Calculated properties

Q: What does r2SCAN+rVV10 give for one He atom in amorphous TiSi2O6 (at one cell's lowest site, centred 2.98 Å from the nearest atom of the undisturbed glass, closest contact He to O 2.98 Å, at rest) (remark: a learned potential made the glass)?
A: The Bader charge of He is -0.01 e, the largest displacement of an atom of the glass is 0.02 Å and the strain energy of the glass is 0.00 eV.

Q: What does r2SCAN+rVV10 give for one He atom in a-SiO_x with x = 1.5 (simulation cell: Si$_{44}$O$_{66}$) (site of lowest insertion energy in one supercell, nearest atom of the unperturbed glass 2.85 Å from its center, tightest contact He–O 2.87 Å, thermal motion neglected) (remark: the glass is a bond-switching model)?
A: The Bader charge of He is -0.01 e, the largest displacement of an atom of the glass is 0.02 Å and the strain energy of the glass is 0.00 eV.

Task: estimate the r2SCAN meta-GGA result for He$_\text{i}$ migration in molybdenum mononitride [Pnma] (highest-lying saddle-point configuration for helium migration in the [010] direction, with 2 Mo and 2 N beside the migrating atom).
Answer: Bader charge of He -0.08 e and Bader volume of He 3.3 Å³